Computed values

Rh4SbZn3 (No. 139), (100) surface, 8.6 Å thick film by PET-OMAD-S (machine-learned potential) -> surface energy 1.49 J/m2
CaCoGa4Ni2 (No. 166), (11-20) surface, 10.0 Å thick film by r2SCAN+rVV10 -> surface energy 1.52 J/m2
Au2MgSc (No. 194), (11-20) surface, 11.3 Å thick film by HSEsol (remark: doubtful: it includes the strain energy of another functional's geometry) -> surface energy 1.33 J/m2
C5HfTi4 (No. 139), (110) surface, 6.6 Å thick film by hybrid DFT (HSE06) (remark: doubtful: it includes the strain energy of another functional's geometry) -> surface energy 1.77 J/m2